Simulation summary

We ran MS-B86bl on Sn_Si in Fe5Si in Cmmm (1 in 6) and found that its density of states within about 0.4 eV of the Fermi energy is 0.775 states/eV per atom, its spin polarisation of the electronic states near the Fermi level is -0.19 %, its total spin moment ms of the cell is 60.84 μB and its maximum site-projected spin moment is 2.335 μB.